According to PBEsol + SOC, YHfPd₄Al₂ [P-6m2] has an electron phonon coupling lambda of 0.36, a three lowest branches share of lambda of 25 %, a superconducting temperature of 0.12 K, a superconducting temperature anisotropic of 0.13 K, a superconducting temperature by McMillan's formula of 0.14 K and a superconducting temperature by Allen and Dynes formula of 0.14 K. In experiments on Pd2Hf0.5Y0.5Al (alloy, Heusler, Fm-3m), the superconducting temperature is 2.9 K (polycrystal, transition midpoint, resistivity).
According to DFT (r2SCAN), CuNbO₃ [P2₁/c] has a mean longitudinal polar phonon of 64 meV.
At the HSE06 + SOC level, CB electrons in PtS [P4₂/m] shows a highest power factor over relaxation time (300 K) of 7.2 ×10¹⁰ W/(m K² s), a highest power factor over relaxation time (600 K) of 23 ×10¹⁰ W/(m K² s) and a highest power factor over relaxation time (900 K) of 41 ×10¹⁰ W/(m K² s).
At the r2SCAN+U level, RbNa₇Co₂O₆ [C2/m] (remark: without LO-TO splitting) shows a top optical phonon of 650 cm-1.
According to DFT (r2SCAN), HfRuIrAl [F-43m] has a rms displacement along one axis at 0 K (Hf) of 0.026 Å, a rms displacement along one axis at 0 K (Ru) of 0.030 Å, a rms displacement along one axis at 0 K (Ir) of 0.026 Å and a rms displacement along one axis at 0 K (Al) of 0.048 Å.
According to DFT (r2SCAN), Mg₂CoIr₅B₂ [P4/mbm] has a highest mode slope of 4.4 cm-1/GPa, a highest mode Gruneisen parameter of 1.78, a least Gruneisen parameter of modes from 50 cm-1 of 0.9 and a bulk modulus of 237 GPa.
At the r2SCAN + SOC level, ordered Hg₀.₅Zn₀.₅Te [Pmn2₁] (remark: The undoped crystal's own electrons and holes change the coefficient by 10 μV/K or more up to 10¹⁸ per cm³ at 600 K and up to 10¹⁹ at 900 K, and the second set's often at heavier doping and lower temperature too. Those values, of which some even have their sign reversed, hang on the gap, and on giving electrons and holes the same relaxation time. r2SCAN usually makes a gap too narrow. HSE06 gives these bands a gap of 0.69 eV) shows a undoped Seebeck coefficient with scattering by density of states (300 K) of -514 μV/K, a undoped Seebeck coefficient with scattering by density of states (600 K) of -247 μV/K and a undoped Seebeck coefficient with scattering by density of states (900 K) of -163 μV/K.
According to DFT (r2SCAN), Y3MnAlS7 [P63] has a net moment of 0.00 μB/atom.
At the DFT (r2SCAN) level, Sr5Si2N6 [C2/c] shows a highest phonon frequency of 888 cm-1, a highest longitudinal phonon frequency at gamma of 888 cm-1, a mean phonon frequency of 346 cm-1, a Debye temperature of the mean phonon frequency of 664 K, a widest phonon gap of 37 cm-1 and a zero point energy of 64.3 meV/atom.
According to r2SCAN + SOC, ordered In₀.₈₇₅Al₀.₁₂₅Sb [F-43m] (remark: The undoped crystal's own electrons and holes change the coefficient by 10 μV/K or more up to 10¹⁸ per cm³ at 300 K, up to 10¹⁹ at 600 K and up to 10¹⁹ at 900 K, and the second set's often at heavier doping and lower temperature too. Those values, of which some even have their sign reversed, hang on the gap, and on giving electrons and holes the same relaxation time. r2SCAN usually makes a gap too narrow. HSE06 gives these bands a gap of 0.38 eV) has a undoped Seebeck coefficient with scattering by density of states (300 K) of -167 μV/K, a undoped Seebeck coefficient with scattering by density of states (600 K) of -76 μV/K and a undoped Seebeck coefficient with scattering by density of states (900 K) of -53 μV/K.
According to DFT (r2SCAN), fluor-topaz (Al₂SiO₄F₂) (temperature: 600 K) has a cubic forces at classical thermal displacements percent of harmonic of 17, a four phonon percent of heat carrying phonons scattering of 5 and a tunnelling percent of conductivity of 12.
According to DFT (r2SCAN), Sm2Be2GeO7 [P-421m] (remark: 4f levels left out) has an energy above hull of 0.0 meV/atom and a density of 6.12 g/cm³.